## SrPdZnSn2 (100) (P4/nmm, tetragonal), 9.1-Å-thick slab
r²SCAN+D3(BJ) results
surface energy: 1.0 J/m²

## chalcopyrite CuAlTe2
HSE06 hybrid DFT results
lattice parameter a: 6.071 Å
unit-cell parameter c: 12.01 Å
experiment: a = 5.93 Å

## PtAuGa2, slab model of the (110) surface, thickness ≈ 9 Å, indices referred to the ordered cell, Zn substituted for the outermost Ga
HSE06 hybrid DFT results
E_vac − E_F: 4.2 eV

## Zr3NiO (Cmcm, orthorhombic), Si substitutional on Ni, on 1 of 6 sublattice sites
r2SCAN meta-GGA results
electronic DOS in a window of about ±0.4 eV centered on the Fermi energy: 0.674 states/eV per atom

## Pt4In (001) (Imma, orthorhombic), 6.9-Å-thick slab
SOGGA results
theoretical bandgap: 0.0 eV

## ZnIn3AsSe4 (P1, triclinic), neutral interstitial Ar, supercell size: 36 atoms
HSE06 hybrid DFT results
largest host-atom relaxation distance: 1.436 Å

## BaLa2Zn3 (P4/mmm), (101) surface, 14.3 Å film
r2SCAN meta-GGA results
electronic DOS in a window of about ±0.2 eV centered on the Fermi energy: 0.939 states/eV per atom

## ordered W0.75Mo0.25C (100) (Imm2, orthorhombic), 5.8-Å-thick slab
MVS results
theoretical bandgap: 0.0 eV

## In2Sn7 (10-11) (P-31m, trigonal), 8.5-Å-thick slab
HSE12s+SOC results
remark: doubtful: it includes the strain energy of another functional's geometry
surface energy: 0.4 J/m²

## Mg2CdTeO6 (R3)
r2SCAN meta-GGA results
theoretical largest gap near E_F: 2.679 eV
theoretical ε(lowest unoccupied) − ε(highest occupied): 2.679 eV

## MgScPt (P31m), Au substituting for Pt (next to 6 Mg and 3 Sc), 1 in 18
r2SCAN meta-GGA results
electronic DOS in a window of about ±0.4 eV centered on the Fermi energy: 0.718 states/eV per atom

## Rh4Co5 (110) (I4/mmm, tetragonal), 10.8-Å-thick slab
MACE-MPA-0 (machine-learned potential) results
surface energy: 2.0 J/m²